DFT results

Ga$_3$Al$_2$B$_3$P$_8$ (#16) by MGGAC -> electron band mass 0.40 m_e
Rb$_2$SrSn$_2$Se$_4$ (#12) by r²SCAN+D3(BJ)-ATM -> electron band mass 0.34 m_e
ordered Zr$_3$Mo$_{0.5}$W$_{0.5}$N$_6$ (#8) by PBEsol -> electron band mass 0.88 m_e
CaMgSi$_2$P$_4$ (#82) by TASK (remark: doubtful) -> electron band mass 0.75 m_e
Cu$_2$CdHfS$_4$ (#42) by vdW-DF -> electron band mass 0.67 m_e
Rb$_2$CaCl$_2$I$_2$ (#139) by HSE06 -> electron band mass 0.35 m_e
BaPbZr$_2$O$_6$ (#146) by HSE06 (remark: doubtful) -> electron band mass 4.39 m_e
InAl$_5$As$_6$ (#6) by PBEsol (remark: doubtful) -> electron band mass 0.32 m_e
Na$_3$GaI$_4$ (#139) by WC -> electron band mass 0.29 m_e
ordered Sr$_{0.5}$Ca$_{0.5}$Mg$_2$AsP (#65) by WC -> electron band mass 0.28 m_e
Y$_2$TeSe$_2$ (#12) by r2SCAN -> electron band mass 0.38 m_e
InAlSe2 (Pmn21) by AM05 -> electron band mass 0.26 m_e